First-principles data

rMS-RPBEl run on Cu1 Ga2 Li1 S3 Se1 [P1] (remark: doubtful: it includes the strain energy of another functional's geometry) finished: enthalpy of mixing ΔH_mix from the I-4 end members LiCuGa2Se4 and LiCuGa2S4 = 4.838 meV per atom
PBEsol run on Pd-Al compound PdAl [P2_13] (remark: doubtful) finished: mean density of states in a window of roughly ±0.2 eV centred on E_F = 0.248 states/eV per atom